First-principles data

With r2SCAN, we obtain for monoclinic CsPd(SO₄)₂ (C2/m, #12) a spacing between the uppermost valence band and the next one of like spin of 0.20 eV.
Calculations on KMnScTe3 (Cmcm) with r2SCAN+rVV10 yield a spacing between the uppermost valence band and the next one of like spin of 0.03 eV.
Calculations on YbBiO4 (P2/c) with r2SCAN yield a spacing between the uppermost valence band and the next one of like spin of 0.02 eV.
Calculations on tetragonal SrMnSi₄O₁₀ (P4/ncc, #130) with r2SCAN+U yield a spacing between the uppermost valence band and the next one of like spin of 0.00 eV.
With r2SCAN, we obtain for trigonal KLiTcF₆ (P3̄1c, #163) a spacing between the uppermost valence band and the next one of like spin of 0.00 eV and an absolute VBM↑–VBM↓ separation of 2.84 eV.
With r2SCAN+U, we obtain for tetragonal BiMn₂PaO₈ (I4̄m2, #119) a spacing between the uppermost valence band and the next one of like spin of 0.35 eV.
Calculations on Na6CuCl8 (I4/mmm) with r2SCAN yield a spacing between the uppermost valence band and the next one of like spin of 0.39 eV.
Calculations on orthorhombic Y₂FeSbO₇ (Imma, #74) with r2SCAN+U yield a spacing between the uppermost valence band and the next one of like spin of 0.54 eV.